First-principles data

- NaY2OF5 (I-4m2), (105) surface: r2SCAN E_surf 0.7 J m⁻²
- RhNbO4 (Pbcn), (001) surface: r2SCAN E_surf 1.3 J m⁻²
- Na₂Ba₃Sr₃Ca₂B₆N₁₂ (P1̄, triclinic), (1 1 0) surface: r2SCAN (remark: may be polar) E_surf 1.2 J m⁻²
- W₅Si₆ (I4/mmm, tetragonal), (1 1 0) surface: r2SCAN E_surf 2.5 J m⁻²
- Pb₃CdRu₄O₁₄ (Pmna, orthorhombic), (1 0 1) surface: r2SCAN E_surf 1.0 J m⁻²
- ScVFe2 (Fm-3m), (100) surface: r2SCAN E_surf 2.0 J m⁻²
- Ti₃TaO₃N (Amm2, orthorhombic), (1 2 0) surface: r2SCAN E_surf 2.1 J m⁻²
- Sr₂CuVO₆ (Fm3̄m, cubic), (1 1 0) surface: r2SCAN E_surf 1.0 J m⁻²
- Cd₁₆Zn₁₆OTe₃₁ (Cmm2, orthorhombic), (1 0 0) surface: r2SCAN E_surf 0.3 J m⁻²
- Cs₂NaCaH₅ (I4mm, tetragonal), (1 1 4) surface: r2SCAN+rVV10 E_surf 0.3 J m⁻²
- CsRb₃Cd₄Cl₁₂ (Pm, monoclinic), (1 1 0) surface: r2SCAN+rVV10 E_surf 0.4 J m⁻²
- La₂NS (I4/mcm, tetragonal), (1 1 0) surface: r2SCAN E_surf 0.1 J m⁻²
- Ga₂ZrSn₄O₁₃ (P2/m, monoclinic), (1 0 0) surface: r2SCAN E_surf 1.2 J m⁻²
- Cd₂Nb₂O₇ (cadmium niobate) (Ima2, orthorhombic), (1 0 0) surface: r2SCAN E_surf 1.1 J m⁻²
- double perovskite Ba₂ScNbO₆, (1 0 0) surface: r2SCAN E_surf 1.2 J m⁻²
- BiCdO₂I (P4mm, tetragonal), (0 0 1) surface: r2SCAN+D4 E_surf 0.5 J m⁻²
- VW₄Ge₂Si (I4/mcm, tetragonal), (2 1 0) surface: PBEsol E_surf 2.4 J m⁻²
- Sn₅O₆ (P1̄, triclinic), (1 0 0) surface: r2SCAN E_surf 0.1 J m⁻²
- double perovskite Sr₂CoNbO₆ (Fm3̄m, cubic), (1 0 0) surface, spin-paired calculation: r2SCAN+U E_surf 1.4 J m⁻²
- Y₆PtCu₂₃Zn₆ (P3m1, trigonal), (011̄1) surface: PBEsol E_surf 1.6 J m⁻²
- Sc₂Pt₂SnSb (P4̄m2, tetragonal), (0 0 1) surface: r2SCAN E_surf 1.3 J m⁻²
- Mn₃FeCo₄Sb₂ (I4/mmm, tetragonal), (0 0 1) surface: r2SCAN E_surf 0.5 J m⁻²
- Fe₃GaSi₂ (P6/mmm, hexagonal), (101̄0) surface: r2SCAN E_surf 1.8 J m⁻²
- BaCaPd₄Si₄ (P4/mmm, tetragonal), (1 0 3) surface: r2SCAN E_surf 0.9 J m⁻²
- YAg₃Si₂O₇ (P6₃/m, hexagonal), (101̄2) surface: r2SCAN (remark: perhaps lowered by a distortion) E_surf 1.2 J m⁻²
- MgSc4(SH)2S6 (Imm2), (121) surface: r2SCAN E_surf 0.6 J m⁻²
- Ni₃Ga (Pm3̄m, cubic), (1 1 0) surface: r2SCAN E_surf 2.2 J m⁻²
- Ru2RhGe3 (P212121), (210) surface: r2SCAN E_surf 1.5 J m⁻²
- InGaF4 (Cc), (001) surface: r2SCAN E_surf 0.4 J m⁻²
- K₄PtO₅ (C2, monoclinic), (1 0 1̄) surface: r2SCAN E_surf 0.4 J m⁻²
- CaOsO₃ (Pnma, orthorhombic), (0 0 1) surface: r2SCAN E_surf 1.4 J m⁻²
- Ti3TaN2 (Cmcm), (011) surface: r2SCAN E_surf 2.5 J m⁻²